Rh4AuMg3 in Cmmm by PBEsol+DMFT -> largest long-lived d-shell local moment in the paramagnetic state 0.140 Bohr magnetons, maximum equal-time d-shell moment 1.078 Bohr magnetons, m*/m_band 1.255
hexagonal BaKSb in P-62m by GGA-PBEsol (remark: without LO-TO splitting) -> highest Γ-point phonon frequency 154 cm^-1
monoclinic AgMoCa2O6 in C2/m by optB88-vdW -> formation energy from the elements -2.47 eV/atom
BaAgZn2 in R-3m by vdW-DF-C09 -> near-Fermi-level density of states (DOS, window half-width ≈ 0.2 eV) 0.629 states/eV per atom, average Fermi velocity 5.466 10⁵ m/s